At the HSE06 level, Ir8Al7Co in Cmmm (middle pair) (remark: doubtful: it includes the strain energy of another functional's geometry) shows a pair interaction energy (negative = attractive) of 0.414 eV. At the r²SCAN+D3(BJ) level, Li₅C₉PO₁₀ in #8 (far pair) (remark: doubtful: it relaxed to a cell whose proportions differ from the given one's by over 8%) shows a pair interaction energy (negative = attractive) of -2.503 eV.